## pristine α-Al2O3(0001), surface Al atom (bonded to 3 O, and to Cl of the adsorbate; 0.3 Å above the adsorbate-free surface's top heavy atom; one of 3 alike) beside intact adsorbed NbCl5, coverage 0.73 per nm²
r²SCAN ΔSCF on r²SCAN+rVV10 geometries results
remark: its lab check passed, but had no case like this; at best metastable, as a reacted form is lower
ΔBE(Al 2p3/2) vs. the substrate peak: 0.19 eV
ΔBE_initial(Al 2p3/2) vs. substrate peak: 0.04 eV
relaxation contribution to the Al 2p3/2 chemical shift with respect to the substrate peak: 0.15 eV